DFT results

[PBE] cadmium sulphide in P6_3mc, No. 186: crystal density = 4.634 g/cm³, average nearest-neighbor distance = 2.561 Å, a-axis lattice constant = 4.186 Å, unit cell dimension c = 13.65 Å, average distance from the Cd site to its 4 nearest neighbors = 2.562 Å; vs experiment: CdS (hexagonal, P63mc): density = 4.824 g/cm³ (single crystal, 298 K)
[r²SCAN] HfNbSi4Ti2 in Pmmm, No. 47: crystal density = 6.398 g/cm³, average nearest-neighbor distance = 2.620 Å, a-axis lattice constant = 3.656 Å, unit-cell parameter b = 4.497 Å, unit cell dimension c = 7.567 Å, average distance from the Nb site to its 12 nearest neighbors = 2.808 Å
[PBEsol] YPtSb in F-43m, +1% biaxial strain in the (001) plane: crystal density = 9.567 g/cm³, average nearest-neighbor distance = 2.839 Å, minimum distance from Sb to its nearest neighbors = 2.839 Å, longest Sb bond length in the first coordination shell = 2.839 Å, strain perpendicular to the (001) plane = -0.820 %
[PBE+D3(BJ)] PtSe4Zr in P2/m, No. 10: crystal density = 7.499 g/cm³, average nearest-neighbor distance = 2.583 Å, a-axis lattice constant = 5.892 Å, unit-cell parameter b = 3.753 Å, unit cell dimension c = 6.039 Å, lattice parameter β (conventional cell) = 92.98 deg
[PBEsol] CCuNSe in R3m, No. 160: crystal density = 3.640 g/cm³, average nearest-neighbor distance = 1.510 Å, a-axis lattice constant = 3.989 Å, unit cell dimension c = 16.73 Å, mean radius of the first coordination shell around the selenium site = 1.827 Å
[PBEsol] Mg3SSeTe in P3m1, No. 156: crystal density = 3.183 g/cm³, average nearest-neighbor distance = 2.561 Å, a-axis lattice constant = 4.244 Å, unit cell dimension c = 20.84 Å, average distance from the Mg site to its 4 nearest neighbors = 2.606 Å
[r²SCAN+rVV10] CPbSnTa in R3m, No. 160: crystal density = 9.642 g/cm³, average nearest-neighbor distance = 2.342 Å, a-axis lattice constant = 3.362 Å, unit cell dimension c = 27.39 Å, average distance from the Ta site to its 3 nearest neighbors = 2.040 Å
[PBE] Al2NP in P3m1, No. 156: crystal density = 2.694 g/cm³, average nearest-neighbor distance = 2.037 Å, a-axis lattice constant = 3.486 Å, unit cell dimension c = 5.797 Å, mean radius of the first coordination shell around the aluminum site = 2.099 Å